RPBE on r²SCAN geometries predicts that dissolved Pt in HfC (Fm-3m) (rich limits set by the pure elements or spontaneous vacancies, ignoring other compounds) (remark: the same calculation in r2SCAN missed its lab check; this route is in doubt) has an equilibrium activation energy of diffusion by Hf vacancies, from its most stable site (Hf-rich) of 12.46 eV and an equilibrium activation energy of diffusion by Hf vacancies, from its most stable site (C-rich) of 9.87 eV.